Simulation summary

compound	symmetry	method	ε′(633 nm)	ε2 at 633 nm
Sc3Ni2Ga3	P-62m	r²SCAN	-4.7	16
LaRuAsF	P4/nmm, No. 129	r²SCAN	11	18
zirconium iridium silicide (Zr2IrSi)	P2_1/m, No. 11	r²SCAN	-1.9	18
Y6Rh5In	Immm	r²SCAN	-3.5	8.4
intermetallic ZrZnGa	P-6m2, No. 187	r²SCAN	5.1	20
calcium ruthenium oxide (Ca2RuO4)	I4/mmm, No. 139	r²SCAN	4.4	0.12
WC-type NbN	-	r²SCAN	19	11
In2Ga3Sn2	P-1	r²SCAN	-32	29